Computed values

1. MoPt3 (I4/mmm): r²SCAN computed band gap 0.00 eV
2. tetragonal samarium vanadate (No. 141): HSE (remark: 4f levels left out) computed band gap 4.51 eV